Crystal & Space group & Case & Functional & Remark & Result \\
\hline
amorphous In-Ga-Zn oxide (In:Ga:Zn = 3:1:2) & - & In atom (with a share of the trapped electrons; neighbours O at 2.11, 2.22, 2.23 and 2.41 Å; nearest metal In at 2.84 Å; 5.45 Å from the defect) at interstitial H (charge -1; as a hydroxyl; nearest metals Ga at 2.4 Å, In at 2.6 Å, Zn at 2.7 Å, In at 2.7 Å and In at 2.9 Å) & LAK on r²SCAN geometries & such values missed their lab check, which had only other elements; a learned potential made the glass; metals trap two of the electrons, and in HSE06 such forms are almost never as stable as charge +1; includes a lasting rearrangement of the glass & quadrupole coupling C_Q of ¹¹⁵In -339 MHz; field-gradient asymmetry η 0.30 \\
WOF$_{4}$ + CH$_{3}$OH → WO(CH$_{3}$O)F$_{3}$ + HF protolysis transition state in the gas phase & - & on the singlet potential energy surface & ωB97X-D3(BJ) & - & W-F distance (breaking bond) 2.21 Å; W-F Mayer bond order (breaking bond) 0.39; H-O distance (breaking bond) 1.21 Å; H-O Mayer bond order (breaking bond) 0.47; W-O distance (forming bond) 2.02 Å; W-O Mayer bond order (forming bond) 0.73 \\
amorphous In-Ga-Zn-O (In:Ga:Zn = 1:3:2) & - & O atom (bonded to 1 In and 2 Ga at 1.85 to 2.08 Å), pristine structure from quench run 2 & r²SCAN with semicore states & such values missed their lab check; a learned potential made the glass & quadrupole coupling C_Q of ¹⁷O 4.92 MHz \\
gas-phase ion-pair formation e⁻ + SnMe3(dmp) → SnMe3⁻ + dmp⁺ (rearranged) + e⁻ & - & dmp: 3-dimethylaminopropyl & PBE0-D3(BJ)//ωB97X-D3(BJ) & not checked against measurements & thermochemical threshold energy at 0 K 6.36 eV \\
amorphous Al2O3 with 7.2 OH per nm² & - & reaction [CHO2]* + Mo(CO)6 → [CHO2]Mo(CO)5* + CO at a full inhibitor layer of HCOOH (bound by HCOOH + OH* → CHO2* + H2O; 4.5 per nm²), less one molecule per cell,, 1.11 nm² cell & r²SCAN+rVV10 & an unconfirmed saddle; one patch of a glass that a learned potential made; the slab has a lower form & Bader charge of the reacting O atom at the transition state -1.24 e; Bader charge of the reacting Mo atom at the transition state 1.53 e; Bader charge of the reacting C atom at the transition state 1.16 e \\
an O vacancy near the interface of amorphous ZrO2 on amorphous Al2O3 & - & 3.0 Å into the amorphous Al2O3 from interface 1, at a site bonded to 3 Al & DFT (r2SCAN) & one site in one model; the glass itself may hold the carrier; not converged with the cell's size; a lower structure may be missing; the same calculation in HSE06 missed its lab check & transition level above valence band of amorphous ZrO2 (+2/0) 3.55 eV \\
alpha-cristobalite SiO$_{2}$ (101) surface carrying 4.9 × 10¹⁴ single silanols/cm² & - & band of the O-H stretch of hydrogen-bonded OH bonded to Si (the lower in wavenumber of 2 such; one mode per cell) at the reacting site after the step O-H* + Hf(OMe)4 → O-Hf(OMe)3* + MeOH, cell covering 1.6 square nanometres & DFT (PBEsol) & such values missed their lab check in r2SCAN+rVV10; the product may have lower forms & harmonic wavenumber 3019 cm-1 \\
W & Im-3m & interstitial F, most stable site, F next to 4 W, F taken from HF with release of H2 & DFT (r2SCAN) & not checked against measurements & solution energy (without zero-point energy) 5.70 eV; solution energy (with zero-point energy) 5.68 eV \\